First-principles data

Y3BaSi4 [Pmmn]; r²SCAN; bulk modulus K: 42 GPa
Ca8Ni15O40B [P1]; r²SCAN+U; bulk modulus K: 93 GPa
Al6MoNb [Cmmm]; r²SCAN; bulk modulus K: 144 GPa
GdLiK2H6 [Fm-3m]; r²SCAN; bulk modulus K: 21 GPa
RuNi4Pr [Cmmm]; r²SCAN; bulk modulus K: 148 GPa
ZrYAs2 [R-3m]; GGA-PBEsol; bulk modulus K: 105 GPa
Mo2WK2O10 [P2_12_12_1]; r²SCAN+U+rVV10; bulk modulus K: 36 GPa
Ba8V7O22 [C2/m]; r²SCAN+U; bulk modulus K: 96 GPa
ZnCu2SiTe4 [Pc]; r²SCAN; bulk modulus K: 56 GPa
Y6GeTe5 [P-3m1]; r²SCAN+D4; bulk modulus K: 66 GPa
CdSr2S2F2 [P4_2/nmc]; r²SCAN; bulk modulus K: 61 GPa
Co2MoTiSi2 [Pmn2_1]; r²SCAN+rVV10; bulk modulus K: 237 GPa